First-principles data

When Cs4Ge2BrCl7 in Cm is calculated with r²SCAN+rVV10, the net magnetic moment is 0.00 μB/atom.
When CaMgAsH in P3m1 is calculated with DFT-r2SCAN, the net magnetic moment is 0.00 μB/atom.
We ran DFT-r2SCAN on Bi2GaReO8 in Amm2 and found that its net magnetic moment is 0.00 μB/atom.
When the scandium tantalum carbide ScTaC2 in R-3m is calculated with DFT-r2SCAN, the net magnetic moment is 0.00 μB/atom.
When NbSe2Cl2 in C2/m is calculated with r²SCAN+D4, the net magnetic moment is 0.00 μB/atom.
When the aluminum telluride Al2Te3 in Imm2 is calculated with DFT-r2SCAN, the net magnetic moment is 0.00 μB/atom.
We ran r²SCAN+rVV10 on LaBr3(ClO2)2 in P-1 and found that its net magnetic moment is 0.00 μB/atom.
When the lanthanum palladium germanide LaPdGe2 in Cmcm is calculated with DFT-r2SCAN, the net magnetic moment is 0.00 μB/atom.
When AuSiAs in Cmc21 is calculated with DFT-r2SCAN, the net magnetic moment is 0.00 μB/atom.
We ran r²SCAN+rVV10 on Sc2VO4(AsO4) in I-4m2 and found that its net magnetic moment is 0.00 μB/atom.
We ran r²SCAN+rVV10 on the potassium sodium copper antimonide KNa2Cu3Sb2 in R-3m and found that its net magnetic moment is 0.00 μB/atom.
When BaMg4Ge2 in P42/mnm is calculated with DFT-r2SCAN, the net magnetic moment is 0.00 μB/atom.
When the yttrium nitride YN6 in P6_3/m is calculated with DFT-r2SCAN, the net magnetic moment is 0.00 μB/atom.
When intermetallic Na2Au6In5 in Pm-3 is calculated with DFT-r2SCAN, the net magnetic moment is 0.00 μB/atom.
When the potassium gold sulfide KAuS2 in P4/mbm is calculated with r²SCAN+rVV10, the net magnetic moment is 0.00 μB/atom.
When NaTaSi2P4 in R3m is calculated with r²SCAN+rVV10, the net magnetic moment is 0.00 μB/atom.
When Li11Sn4 in Pm-3m is calculated with DFT-PBEsol, the net magnetic moment is 0.00 μB/atom.
When intermetallic CuZnAl in F-43m is calculated with DFT-r2SCAN, the net magnetic moment is 0.00 μB/atom.
We ran r²SCAN+rVV10 on SrAuSeF in Cmme and found that its net magnetic moment is 0.00 μB/atom.
When CaIr3B2 in P6/mmm is calculated with DFT-r2SCAN, the net magnetic moment is 0.00 μB/atom.
When intermetallic LiBaSn3 in I4mm is calculated with DFT-r2SCAN, the net magnetic moment is 0.00 μB/atom.
When intermetallic BaZn2SnBi in P4/nmm is calculated with r²SCAN+rVV10, the net magnetic moment is 0.00 μB/atom.
We ran DFT-r2SCAN on Th(UO2)6(SO4)8 in Fm-3 and found that its net magnetic moment is 0.00 μB/atom.
When Ba2NF in P-3m1 is calculated with DFT-r2SCAN, the net magnetic moment is 0.00 μB/atom.
When PtSe2 in P-3m1 is calculated with DFT-r2SCAN, the net magnetic moment is 0.00 μB/atom.
When Sc2CuAl3 in R-3m is calculated with DFT-PBEsol, the net magnetic moment is 0.00 μB/atom.
When bromellite (BeO) is calculated with DFT-r2SCAN, the net magnetic moment is 0.00 μB/atom.
When the cadmium tin selenide CdSnSe2 in R-3m is calculated with DFT-PBEsol, the net magnetic moment is 0.00 μB/atom.
When the yttrium gold silicide YAuSi in P6_3mc is calculated with DFT-r2SCAN, the net magnetic moment is 0.00 μB/atom.
We ran r²SCAN+rVV10 on Hg3Zn7Cl20 in C2 and found that its net magnetic moment is 0.00 μB/atom.
When HfZrOCl2 in P3m1 is calculated with optB86b-vdW, the net magnetic moment is 0.00 μB/atom.
We ran DFT-r2SCAN on LiNiRuGe in P4/nmm and found that its net magnetic moment is 0.00 μB/atom.